Simulation summary

DFT-r2SCAN run on MoAs2 (C2/m) finished: root mean square Fermi speed = 0.40 ×10⁶ m/s, coupling weighted logarithmic mean phonon energy = 19 meV, coupling weighted root mean square phonon energy = 22 meV, lambda times mean square phonon energy = 200 meV², phonon energy below which half of lambda lies = 19 meV, highest phonon energy = 38 meV
PBEsol+SOC run on CdI2-type titanium ditelluride finished: root mean square Fermi speed = 0.45 ×10⁶ m/s, states of both spins at Fermi level = 0.53 per eV per atom, electron phonon coupling lambda = 0.37, transport electron phonon coupling = 0.47, phonon energy below which half of the transport coupling lies = 16 meV, phonon energy below which half of the resistivity at 77 K lies = 15 meV
PBEsol+SOC run on NiAs-type ScTe (P63/mmc) finished: root mean square Fermi speed = 0.35 ×10⁶ m/s, coupling weighted logarithmic mean phonon energy = 13 meV, coupling weighted root mean square phonon energy = 17 meV, lambda times mean square phonon energy = 110 meV², phonon energy below which half of lambda lies = 13 meV, highest phonon energy = 29 meV
DFT-r2SCAN run on monoclinic S1 Sc6 Te2 (C2/m) finished: root mean square Fermi speed = 0.25 ×10⁶ m/s, coupling weighted logarithmic mean phonon energy = 17 meV, coupling weighted root mean square phonon energy = 20 meV, lambda times mean square phonon energy = 160 meV², phonon energy below which half of lambda lies = 18 meV, highest phonon energy = 47 meV
DFT-r2SCAN run on V2AlC (R3m) finished: root mean square Fermi speed = 0.34 ×10⁶ m/s, coupling weighted logarithmic mean phonon energy = 32 meV, coupling weighted root mean square phonon energy = 42 meV, lambda times mean square phonon energy = 680 meV², phonon energy below which half of lambda lies = 32 meV, highest phonon energy = 90 meV
DFT-r2SCAN run on tetragonal Cu1 Si2 Zr1 (P4/nmm) finished: root mean square Fermi speed = 0.56 ×10⁶ m/s, coupling weighted logarithmic mean phonon energy = 26 meV, coupling weighted root mean square phonon energy = 29 meV, lambda times mean square phonon energy = 330 meV², phonon energy below which half of lambda lies = 25 meV, highest phonon energy = 47 meV
DFT-r2SCAN run on hexagonal Nb3 S6 Sn1 (P6₃22) finished: root mean square Fermi speed = 0.38 ×10⁶ m/s, coupling weighted logarithmic mean phonon energy = 21 meV, coupling weighted root mean square phonon energy = 25 meV, lambda times mean square phonon energy = 240 meV², phonon energy below which half of lambda lies = 20 meV, highest phonon energy = 50 meV
DFT-r2SCAN run on rhombohedral Al1 Zn1 (R-3m) finished: root mean square Fermi speed = 1.47 ×10⁶ m/s, coupling weighted logarithmic mean phonon energy = 17 meV, coupling weighted root mean square phonon energy = 24 meV, lambda times mean square phonon energy = 240 meV², phonon energy below which half of lambda lies = 19 meV, highest phonon energy = 42 meV
DFT-r2SCAN run on tetragonal As2 Hf1 Ni4 (P4₂/mnm) finished: root mean square Fermi speed = 0.26 ×10⁶ m/s, coupling weighted logarithmic mean phonon energy = 15 meV, coupling weighted root mean square phonon energy = 18 meV, lambda times mean square phonon energy = 150 meV², phonon energy below which half of lambda lies = 15 meV, highest phonon energy = 40 meV
PBEsol+SOC run on orthorhombic Hf1 N3 Y2 (Immm) finished: root mean square Fermi speed = 0.89 ×10⁶ m/s, coupling weighted logarithmic mean phonon energy = 34 meV, coupling weighted root mean square phonon energy = 44 meV, lambda times mean square phonon energy = 710 meV², phonon energy below which half of lambda lies = 45 meV, highest phonon energy = 71 meV
PBEsol+SOC run on NiBi2 (C2/m) finished: root mean square Fermi speed = 0.48 ×10⁶ m/s, coupling weighted logarithmic mean phonon energy = 8.5 meV, coupling weighted root mean square phonon energy = 11 meV, lambda times mean square phonon energy = 56 meV², phonon energy below which half of lambda lies = 8.3 meV, highest phonon energy = 26 meV
DFT-r2SCAN run on ScNiGe (Pnma) finished: root mean square Fermi speed = 0.41 ×10⁶ m/s, coupling weighted logarithmic mean phonon energy = 17 meV, coupling weighted root mean square phonon energy = 20 meV, lambda times mean square phonon energy = 140 meV², phonon energy below which half of lambda lies = 18 meV, highest phonon energy = 36 meV
DFT-r2SCAN run on monoclinic C1 Ga2 La2 Ru2 (C2/m) finished: root mean square Fermi speed = 0.40 ×10⁶ m/s, coupling weighted logarithmic mean phonon energy = 14 meV, coupling weighted root mean square phonon energy = 25 meV, lambda times mean square phonon energy = 270 meV², phonon energy below which half of lambda lies = 12 meV, highest phonon energy = 100 meV